Computed values

HSE06 hybrid DFT run on Li2BeGe (space group F-43m) finished: average volume per atom = 12.1 Å³/atom